Simulation summary

At the DFT-PBEsol level, Ni3PtSi4 (Pm) (-2.4% uniaxial strain along [001]) shows a density of states within about 0.2 eV of the Fermi level of 0.249 states/eV per atom, an energy relative to the unstrained cell of 3.569 meV/atom and a uniaxial stress, positive in tension of -4.035 GPa.

According to vdW-DF-cx, layered perovskite Sr2RuO4 (I4/mmm) (-0.75% biaxial strain in the (001) plane) has a density of states within about 0.2 eV of the Fermi level of 0.458 states/eV per atom.

According to r2SCAN+rVV10, magnesium tin zinc oxide (MgSn2ZnO4) (Pmmm) (cell parameters taken from MgCu2ZnO4) has a density of states within about 0.2 eV of the Fermi level of 0.295 states/eV per atom.

According to LAK, zirconium hafnium tantalum silicide (ZrHfTa2Si2) (Amm2) (under 6 GPa) has a density of states within about 0.2 eV of the Fermi level of 0.657 states/eV per atom.